Simulation summary

crystal & symmetry & case & method & Bi–Se nearest-neighbour bond length for charge +3 [Å] & magnitude of the Bi displacement from its lattice site for defect charge +3 [Å] & Bi–Cd nearest-neighbour bond length for charge +1 [Å] & magnitude of the Bi displacement from its lattice site for defect charge +1 [Å] \\
\hline
wurtzite CdSe & P63mc & Bi on Se's site & r2SCAN+rVV10 & 2.81 & 2.29 & 2.85 & 0.04 \\